Calculated properties

a-InGaZnO (In:Ga:Zn = 1:1:4), O atom (of a hydroxyl; neighbours Ga at 1.94 Å (which has 5 O), Zn at 2.03 Å (4 O); H at 0.968 Å; 0.97 Å from the defect) at interstitial H (charge +1; as a hydroxyl; nearest metals Ga at 2.5 Å, Zn at 2.5 Å, Zn at 2.6 Å, Zn at 2.7 Å and In at 2.8 Å), 1 eV broadening, energy scale calibrated to ZnO's measured peak | r²SCAN with half a core hole (remark: such values missed their lab check; a learned potential made the glass) | leading-edge position of the O K-edge XAS at σ_abs = 0.25 Mb 533.84 eV | center of mass of the O K-edge XAS spectrum between 528 and 548 eV 540.35 eV | O K-edge XAS peak position (1st of 4 peaks) 536.6 eV | O K-edge absorption peak energy (2nd of 4 peaks) 538.6 eV | energy of the 3rd of 4 peaks in the O K-edge XAS spectrum 541.7 eV | 4th peak energy in O K-XANES (of 4 peaks) 543.9 eV
a-InGaZnO (In:Ga:Zn = 2:2:1), O atom (neighbours Ga at 1.82 Å (which has 4 O), Zn at 2.04 Å (5 O), In at 2.20 Å (6 O)), defect-free, quenched sample 1, 1 eV broadening, energy scale calibrated to ZnO's measured peak | LAK with a full core hole on r²SCAN geometries (remark: such values missed their lab check; a learned potential made the glass) | leading-edge position of the O K-edge XAS at σ_abs = 0.25 Mb 532.06 eV | center of mass of the O K-edge XAS spectrum between 528 and 548 eV 538.19 eV | O K-edge XAS peak position (1st of 3 peaks) 533.9 eV | O K-edge absorption peak energy (2nd of 3 peaks) 535.9 eV | energy of the 3rd of 3 peaks in the O K-edge XAS spectrum 544.0 eV
a-InGaZnO (In:Ga:Zn = 10:1:1), O atom (neighbours Ga at 1.85 Å (which has 4 O), In at 2.10 Å (6 O), In at 2.18 Å (6 O)), defect-free, quenched sample 2, 1 eV broadening, energy scale calibrated to ZnO's measured peak | r²SCAN with a full core hole (remark: such values missed their lab check; a learned potential made the glass) | leading-edge position of the O K-edge XAS at σ_abs = 0.25 Mb 531.95 eV | center of mass of the O K-edge XAS spectrum between 528 and 548 eV 538.43 eV | O K-edge XAS peak position (1st of 4 peaks) 533.7 eV | O K-edge absorption peak energy (2nd of 4 peaks) 536.9 eV | energy of the 3rd of 4 peaks in the O K-edge XAS spectrum 540.8 eV | 4th peak energy in O K-XANES (of 4 peaks) 545.4 eV
a-InGaZnO (In:Ga:Zn = 4:1:1), mean spectrum of 8 random O atoms, defect-free, quenched sample 1, 1 eV broadening, energy scale calibrated to ZnO's measured peak | r²SCAN with a full core hole (remark: such values missed their lab check; a learned potential made the glass) | leading-edge position of the O K-edge XAS at σ_abs = 0.25 Mb 531.54 eV | center of mass of the O K-edge XAS spectrum between 528 and 548 eV 538.44 eV | O K-edge XAS peak position (1st of 2 peaks) 533.7 eV | O K-edge absorption peak energy (2nd of 2 peaks) 537.7 eV
a-InGaZnO (In:Ga:Zn = 1:3:6), O atom (neighbours Ga at 1.83 Å (which has 4 O), Ga at 1.85 Å (4 O), Ga at 2.05 Å (6 O)), defect-free, quenched sample 3, 1 eV broadening, energy scale calibrated to ZnO's measured peak | LAK with a full core hole on r²SCAN geometries (remark: such values missed their lab check; a learned potential made the glass) | leading-edge position of the O K-edge XAS at σ_abs = 0.25 Mb 532.46 eV | center of mass of the O K-edge XAS spectrum between 528 and 548 eV 538.67 eV | O K-edge XAS peak position (1st of 2 peaks) 535.5 eV | O K-edge absorption peak energy (2nd of 2 peaks) 537.8 eV
a-InGaZnO (In:Ga:Zn = 5:1:6), O atom (neighbours Ga at 1.86 Å (which has 4 O), Zn at 1.96 Å (4 O), In at 2.15 Å (5 O), Zn at 2.29 Å (4 O); 2.83 Å from the defect) at an O vacancy (charge +2; the missing O was bonded to 1 In, 1 Ga and 2 Zn; nearest metals In at 2.2 Å, Zn at 2.6 Å, Zn at 2.8 Å, Ga at 2.9 Å and Zn at 3.0 Å), 1 eV broadening, energy scale calibrated to ZnO's measured peak | LAK with a full core hole on r²SCAN geometries (remark: such values missed their lab check; a learned potential made the glass; the structure isn't a minimum in HSE06) | leading-edge position of the O K-edge XAS at σ_abs = 0.25 Mb 531.57 eV | center of mass of the O K-edge XAS spectrum between 528 and 548 eV 538.42 eV | O K-edge XAS peak position (1st of 4 peaks) 535.3 eV | O K-edge absorption peak energy (2nd of 4 peaks) 537.4 eV | energy of the 3rd of 4 peaks in the O K-edge XAS spectrum 543.4 eV | 4th peak energy in O K-XANES (of 4 peaks) 546.7 eV
amorphous Ga2O3, O atom (of those within 4 Å) whose 1s level changes most at an O vacancy (charge +2) | r²SCAN with half a core hole (remark: such values missed their lab check; a learned potential made the glass; some sites aren't minima in HSE06; some sites include a lasting rearrangement of the glass) | mean O K-edge absorption onset over 16 sites (cross-section threshold 0.25 Mb, 1 eV broadening, calibrated to the measured ZnO peak) 532.84 eV | lowest O K-edge XAS onset energy among 16 sites (at a cross section of 0.25 Mb, broadened by 1 eV, aligned to the experimental ZnO peak) 532.07 eV | maximum O K-edge absorption onset over 16 sites (cross-section threshold 0.25 Mb, 1 eV broadening, calibrated to the measured ZnO peak) 533.51 eV | site-to-site variation in the oxygen K-edge onset (1σ, 16 sites) 0.36 eV | 16-site mean of the normalised first moment M1/M0 of the O K-edge XAS (528–548 eV integration window, 1 eV broadening, calibrated against the measured ZnO peak) 539.27 eV | spectral centre of mass of the O K-edge absorption (528 to 548 eV, 1 eV smearing, calibrated using the measured peak of ZnO, minimum among 16 sites) 538.92 eV
amorphous In-Ga oxide (In:Ga = 1:1), O atom (neighbours Ga at 1.83 Å (which has 4 O), In at 2.05 Å (5 O), In at 2.19 Å (6 O); 2.9 Å from the defect) at an O vacancy (charge 0; the missing O was bonded to 3 In; nearest metals In at 1.7 Å, In at 1.9 Å, In at 2.6 Å, Ga at 3.4 Å and Ga at 3.5 Å), 1 eV broadening, energy scale calibrated to ZnO's measured peak | r²SCAN with a full core hole (remark: such values missed their lab check; a learned potential made the glass) | leading-edge position of the O K-edge XAS at σ_abs = 0.25 Mb 531.32 eV | center of mass of the O K-edge XAS spectrum between 528 and 548 eV 538.70 eV | O K-edge XAS peak position (1st of 3 peaks) 533.8 eV | O K-edge absorption peak energy (2nd of 3 peaks) 538.2 eV | energy of the 3rd of 3 peaks in the O K-edge XAS spectrum 544.8 eV